First-principles data

[RPBE ΔSCF on r2SCAN+rVV10 geometries] bare RuAl(110), C atom (in C4F3; bonded to C, and to 2 Ru and Al of the surface) of reacted hexafluorobutadiene (split into 3 × F (on Al and Ru) and C4F3 (on Al and Ru)), coverage 1.00 per nm² (remark: not checked against measurements; other products may be lower): EB(C 1s) + Φ(adsorbate-free surface) − EB(C 1s, C bonded to 2 F and C in C₄F₆ gas) = -7.79 eV
[r2SCAN ΔSCF on r2SCAN+rVV10 geometries] pristine α-Al₂O₃(0001), C atom (in C3H5O2; bonded to 2 H and 2 C) of reacted EtCOOH (split into C3H5O2 (on Al) and H (on O)), surface concentration Γ = 0.73 nm⁻² (remark: not checked against measurements; other products may be lower): core-level C 1s binding-energy shift (relative to C bonded to 2 H and 2 C in gaseous EtCOOH) = -0.84 eV, initial-state part of the C 1s shift (relative to C bonded to 2 H and 2 C in gaseous EtCOOH) = -0.08 eV, final-state (screening) part of the C 1s shift (relative to C bonded to 2 H and 2 C in gaseous EtCOOH) = -0.76 eV
[r2SCAN ΔSCF] β-trisilicon tetranitride [P6₃/m, #176], Si-site C complexed with Si-site C (CSi–CSi), charge -2, atom: C with 3 N at 1.45 to 1.50 Å and 1 C at 1.54 Å, part of the defect (remark: such values missed their lab check): C 1s XPS chemical shift vs. C on the Si site (q = 0) = -2.69 eV, initial-state contribution to the C 1s core-level shift relative to substitutional C on the Si site in charge state 0 = -2.73 eV, final-state contribution to the C 1s core-level shift relative to C on the Si site in charge state 0 = 0.04 eV
[PBEsol ΔSCF on r2SCAN+rVV10 geometries] clean Cu(111), C atom (in C5MoO5; bonded to O and Mo, and to Cu of the surface; one of 2 alike) of the adsorbed product of the step Mo(CO)6 → Mo(CO)5* + CO*, surface concentration Γ = 1.14 nm⁻² (remark: not checked against measurements; the product may have lower forms): C 1s core-level shift (work function of the adsorbate-free surface added) with respect to C bound to O and Mo in gaseous molybdenum hexacarbonyl = -2.43 eV